DFT results

1. Sc2SiS [Cmcm]: r2SCAN ωp 3.04 eV, RMS Fermi velocity 3.84 ×10⁵ m/s, ρ0λ product 21.3 ×10⁻¹⁶ Ω m², minimum unscreened plasma frequency 2.66 eV, ħω_p (max) 3.55 eV, product of resistivity and electron mean free path along the most favourable axis 15.0 ×10⁻¹⁶ Ω m²
2. Ni5Zn2Al [I4/mmm]: r2SCAN unscreened plasma energy of the conduction electrons 4.09 eV, minimum unscreened ħω_p over polarizations 3.62 eV, energy of the lowest plasmon mode 15.64 eV, Q_LSP (−ε′/ε″) at 633 nm 0.63, solar absorptance αs (opaque) 36 %, visible light transmission (VLT) through a 10 nm film 31 %